Simulation summary

When Sr2CoZnO2S2 [P3m1] is calculated with PBEsol, the reflectance at 589 nm is 16.07 %, the refractive index at 589 nm is 2.319, the extinction coefficient at 589 nm is 0.190, the refractive index at 193 nm is 2.205 and the extinction coefficient at 193 nm is 1.382. We ran PET-MAD-S 1.6 (machine-learned potential) on corundum-type In2O3 [R-3c, No. 167] (under +6.75% shear between [1-100] and [11-20]) and found that its energy relative to the unstrained cell is 12.71 meV/atom and its shear stress is 4.747 GPa. We ran HSE06+BSE on SeO3 [P-421c, No. 114] (at 2 gigapascals) and found that its binding energy of the lowest direct exciton is 1.580 eV, its energy of the lowest bright exciton is 3.399 eV and its refractive index at 589 nm with excitons is 2.011. When FeF4 [I-42m] is calculated with HSE06+D3(BJ), the largest spin moment on one atom is 3.188 μB. We ran HSE06 on HfSc5N6 [C2/m, No. 12] and found that its density of states within about 0.4 eV of the Fermi level is 0.103 states/eV per atom. We ran PBEsol on SnAg2SrS3Se [P1, No. 1] (under uniaxial strain of +0.75% in the [010] direction) and found that its energy relative to the unstrained cell is 0.120 meV/atom and its uniaxial stress, positive in tension is 0.244 GPa. We ran HSE06 on Cu4Zr4Si3Ge [Pm, No. 6] (constrained to the Zr4Ir4Si3Ge lattice) and found that its calculated band gap is 0.00 eV. When TlLaSeTe [R3m, No. 160] is calculated with HSE06, the elastic constant C33 is 42.92 GPa, the elastic constant C44 is 19.15 GPa, the Poisson's ratio (Hill average) is 0.257, the longitudinal speed of sound in a polycrystal is 2.877 km/s, the transverse speed of sound in a polycrystal is 1.646 km/s and the elastic Debye temperature is 166.0 K. We ran HSE06 on Ga2Ge3S3Te3 [R3m] and found that its density of states within about 0.4 eV of the Fermi level is 0.165 states/eV per atom. We ran HSE06 on HfTi2Zn2Al2 [C2/m] (+2.25% biaxial strain in the (001) plane) and found that its calculated band gap is 0.00 eV. When NbSc2As3 [I4/mmm, No. 139] is calculated with PET-OMat-S (machine-learned potential), the lowest optical phonon at the zone centre (negative if imaginary) is 69.56 cm⁻¹. We ran r²SCAN on CdSnMg2Se4 [C2/m, No. 12] and found that its volume is 22.9 Å³/atom.